Simulation summary

Hf₅Te₄ (space group I4/m)
functional: r2SCAN, from the optical spectrum
plasma energy of the free electrons: 2.71 eV

SrTm₅MgS₈ (space group Immm)
functional: r2SCAN, from the optical spectrum
plasma energy of the free electrons: 4.05 eV